Calculations on Sc2YAlN4 (Cm) with PET-OMat-S (machine-learned potential) yield a bulk modulus of 167 GPa. With PW91, we obtain for monoclinic AlBNP (#8) (remark: doubtful: it includes the strain energy of another functional's geometry) a formation energy of -0.4 eV atom⁻¹.